DFT results

[r²SCAN+rVV10] EtSH adsorbed on amorphous SiO2 with 4.1 F per nm², molecularly adsorbed at 0.69 per nm² (remark: one small patch, and a learned potential made the glass; the surface is metastable, as it has a lower form): surface deformation energy = 0.02 eV, adsorbate contribution to the deformation energy = 0.00 eV, interaction energy between the deformed adsorbate and the deformed surface = -0.47 eV, nonlocal dispersion contribution to the adsorption energy = -0.28 eV
[r²SCAN+rVV10] SiH4/monoclinic ZrO2(-111) adsorption system, bare surface, molecularly adsorbed at 0.75 per nm² (remark: at best metastable, as a reacted form is lower in r2SCAN+rVV10): surface deformation energy = 0.91 eV, adsorbate contribution to the deformation energy = 1.60 eV, interaction energy between the deformed adsorbate and the deformed surface = -3.21 eV, nonlocal dispersion contribution to the adsorption energy = -0.25 eV, change in zero-point energy upon adsorption = 0.11 eV, highest normal-mode wavenumber of the adsorbate in the harmonic approximation = 2214 1/cm
[r²SCAN+rVV10] (benzene)(1,3-cyclohexadiene)ruthenium adsorbed on hydroxylated α-Al2O3(0001), with 15.3 bridging OH per nm², molecularly adsorbed at 0.73 per nm²: surface deformation energy = 0.03 eV, adsorbate contribution to the deformation energy = 0.02 eV, interaction energy between the deformed adsorbate and the deformed surface = -0.89 eV, nonlocal dispersion contribution to the adsorption energy = -0.49 eV
[r²SCAN+rVV10] W(CO)6 on an initially clean, non-crystalline InGaZnO4 surface, molecularly adsorbed at 0.86 per nm² (remark: one small patch, and a learned potential made the glass; a bond of the surface opens): surface deformation energy = 3.84 eV, adsorbate contribution to the deformation energy = 2.37 eV, interaction energy between the deformed adsorbate and the deformed surface = -7.61 eV, nonlocal dispersion contribution to the adsorption energy = -0.70 eV
[r²SCAN+rVV10] Mo(CO)6 on clean Cu2O(111), molecularly adsorbed at 0.81 per nm² (remark: partly dissociated, with a bond stretched by over 18%; a bond of the surface opens): surface deformation energy = 2.87 eV, adsorbate contribution to the deformation energy = 2.35 eV, interaction energy between the deformed adsorbate and the deformed surface = -6.63 eV, nonlocal dispersion contribution to the adsorption energy = -0.77 eV
[r²SCAN+rVV10] EtNH2 adsorbed on bare W(110), molecularly adsorbed at 0.88 per nm²: surface deformation energy = 0.13 eV, adsorbate contribution to the deformation energy = 0.02 eV, interaction energy between the deformed adsorbate and the deformed surface = -1.74 eV, nonlocal dispersion contribution to the adsorption energy = -0.31 eV
[r²SCAN+rVV10] BCl3 adsorbed on fluorinated monoclinic HfO2(001) with 7.6 bridging F per nm², molecularly adsorbed at 0.95 per nm² (remark: partly dissociated, with a bond stretched by over 18%; one of several forms of this termination; the surface is metastable, as it has a lower form): surface deformation energy = 0.94 eV, adsorbate contribution to the deformation energy = 2.19 eV, interaction energy between the deformed adsorbate and the deformed surface = -4.59 eV, nonlocal dispersion contribution to the adsorption energy = -0.41 eV, change in zero-point energy upon adsorption = 0.03 eV, highest normal-mode wavenumber of the adsorbate in the harmonic approximation = 971 1/cm
[r²SCAN+rVV10] NO adsorption complex on hydroxylated rutile SnO2(110) (4.7 terminal OH/nm², 4.7 bridging OH/nm²), molecularly adsorbed at 0.78 per nm² (remark: the gap nearly closes, so it's sensitive to the cell and method): surface deformation energy = 0.02 eV, adsorbate contribution to the deformation energy = 0.00 eV, interaction energy between the deformed adsorbate and the deformed surface = -0.24 eV, nonlocal dispersion contribution to the adsorption energy = -0.11 eV, change in zero-point energy upon adsorption = 0.02 eV, highest normal-mode wavenumber of the adsorbate in the harmonic approximation = 1846 1/cm
[r²SCAN+rVV10] SO2/NH-terminated TiN(111), NH filling the next N layer, molecularly adsorbed at 1.08 per nm² (remark: an idealized termination): surface deformation energy = 0.05 eV, adsorbate contribution to the deformation energy = 0.09 eV, interaction energy between the deformed adsorbate and the deformed surface = -0.90 eV, nonlocal dispersion contribution to the adsorption energy = -0.17 eV, change in zero-point energy upon adsorption = 0.01 eV, highest normal-mode wavenumber of the adsorbate in the harmonic approximation = 1211 1/cm
[r²SCAN+rVV10] RuCp2 adsorbed on bare wurtzite ZnO(10-10), molecularly adsorbed at 0.75 per nm²: surface deformation energy = 0.52 eV, adsorbate contribution to the deformation energy = 0.25 eV, interaction energy between the deformed adsorbate and the deformed surface = -1.87 eV, nonlocal dispersion contribution to the adsorption energy = -0.57 eV
[r²SCAN+rVV10] PCl3 on an otherwise clean Co(0001) surface, molecularly adsorbed at 1.19 per nm² (remark: at best metastable, as a reacted form is lower in r2SCAN+rVV10): surface deformation energy = 0.06 eV, adsorbate contribution to the deformation energy = 0.08 eV, interaction energy between the deformed adsorbate and the deformed surface = -1.97 eV, nonlocal dispersion contribution to the adsorption energy = -0.49 eV, change in zero-point energy upon adsorption = 0.01 eV, highest normal-mode wavenumber of the adsorbate in the harmonic approximation = 498 1/cm
[r²SCAN+rVV10] octafluorocyclobutane adsorbed on hydroxylated anatase TiO2(001), with 4.7 terminal OH per nm², coverage 0.78 per nm², intact (remark: the real surface's reconstruction is left out): surface deformation energy = 0.00 eV, adsorbate contribution to the deformation energy = 0.01 eV, interaction energy between the deformed adsorbate and the deformed surface = -0.49 eV, nonlocal dispersion contribution to the adsorption energy = -0.31 eV